Calculated properties

Ca8Pt7SiF48 (01-12) (space group R-3) | r2SCAN | surface energy 0.38 J/m2
intermetallic LaMg8Al4 (100) (space group I4/mmm) | r2SCAN | surface energy 0.78 J/m2
Li4Mn3OF11 (space group P1), (2-10) surface | r²SCAN+U (remark: may be polar) | surface energy 0.44 J/m2
titanium vanadium oxide (Ti3VO8) (space group C222), (101) facet | r²SCAN+U+rVV10 | surface energy 0.94 J/m2
wurtzite CdTe (space group P63mc), (11-20) surface | r2SCAN | surface energy 0.23 J/m2
lead magnesium titanium oxide (PbMg4Ti5O16) (space group Cm), (11-2) facet | r2SCAN (remark: may be polar) | surface energy 1.05 J/m2
Nb2IrTe6 (space group P-31m), (0001) surface | r²SCAN+rVV10 | surface energy 0.17 J/m2
titanium gold nitride (Ti3AuN) (space group Pm-3m), (110) facet | r2SCAN | surface energy 2.34 J/m2
Ni3InN (space group Pm-3m), (211) surface, no spin | r2SCAN | surface energy 1.50 J/m2
Ca2MgAsN (10-1) (space group P2_1/m) | r2SCAN | surface energy 0.83 J/m2
intermetallic TiNb7 (116) (space group I4/mmm) | PBEsol | surface energy 2.36 J/m2
VS2I2 (010) (space group P-1) | r²SCAN+D4 | surface energy 0.19 J/m2
Ag8Hg3Ge4MoO16 (001) (space group C2) | r2SCAN | surface energy 0.30 J/m2
calcium lutetium bismuth oxide (CaLu7Bi8O32) (space group P1), (-311) facet | r2SCAN (remark: may be polar) | surface energy 0.93 J/m2
zirconium indium silicide (Zr5In3Si) (space group P6_3/mcm), (11-20) facet | r²SCAN+rVV10 | surface energy 1.83 J/m2
calcium tantalum oxynitride (CaTaO2N) (space group Pmc2_1), (010) facet | r2SCAN | surface energy 1.16 J/m2
neodymium magnesium nickel hydride (NdMgNi4H4) (space group Pmn2_1), (110) facet | r2SCAN | surface energy 1.10 J/m2
silver magnesium gallium telluride (AgMgGaTe3) (space group I-42d), (105) facet | r²SCAN+rVV10 (remark: perhaps lowered by a distortion) | surface energy 0.45 J/m2
La3Bi2Te (space group Immm), (103) surface | r²SCAN+rVV10 | surface energy 0.64 J/m2
Gd8Al7SbO24 (101) (space group P-1) | r2SCAN (remark: may be polar) | surface energy 1.16 J/m2
scandium oxide (Sc5O7) (space group C2/m), (001) facet | r2SCAN | surface energy 1.18 J/m2
TiGeSi (11-1) (space group C2/c) | LDA | surface energy 1.67 J/m2
ordered Cd0.8Zn0.2S (211) (space group I-4) | r2SCAN (remark: may be polar) | surface energy 0.67 J/m2
Ag2MgSiS4 (010) (space group Pc) | r²SCAN+rVV10 | surface energy 0.48 J/m2